- theta-Al2O3, (100) face, thickness t = 22.9 Å: PBEsol IP 6.83 eV
- ZnSiPAs (R3m), (11-20) surface, 5.8 Å film: PBE IP 4.97 eV
- ZrGeTe4 (Cmc21, No. 36), (110) face, thickness t = 7.7 Å: HSE06@PBE IP 5.03 eV
- tin lead oxide SnPb3O4 (I4mm, No. 107), sheet, 1 ML: rVV10 (remark: doubtful) IP 4.47 eV
- BiSi2NbO8 (I-4m2, No. 119), (100) face, thickness t = 10.3 Å: PBE IP 6.54 eV
- indium aluminum phosphide InAl2P3 (P3m1, No. 156), (11-20) face, thickness t = 6.0 Å: PBE IP 5.52 eV
- Cd2SSe (R3m, No. 160), (11-20) face, thickness t = 8.6 Å: HSE06 IP 6.46 eV
- aluminum antimonide AlSb, (110) face, thickness t = 4.4 Å: PBEsol IP 5.16 eV [experiment: ionisation energy = 5.22 eV (single crystal, (110) face, 2e+17 carriers per cm³, 300 K, p-type, photoemission threshold)]
- rutile-type SiO2, (100) face, thickness t = 4.2 Å: PBEsol+D3(BJ) IP 8.90 eV [experiment: SiO2 (amorphous): ionisation energy = 9.4 eV]
- antifluorite Na2Se (Fm-3m, No. 225), (110) face, thickness t = 4.8 Å: PBE IP 4.37 eV
- indium gallium nitride InGaN2 (P3m1, No. 156), (11-20) face, thickness t = 8.4 Å: WC IP 5.34 eV
- Pb2SSe (R-3m, No. 166), (11-20) face, thickness t = 10.8 Å: SCAN IP 4.64 eV
- In5As2Sb3 (R3m), (11-20) surface, 6.7 Å film: PBEsol IP 4.73 eV
- MoS2, sheet: SCAN IP 6.16 eV
- potassium sodium selenide KNaSe (F-43m, No. 216), (110) face, thickness t = 10.3 Å: HSE06@PBE IP 4.48 eV
- yttrium scandium indium nitride Y2ScInN4 (I-4m2, No. 119), (100) face, thickness t = 9.6 Å: PBE IP 3.63 eV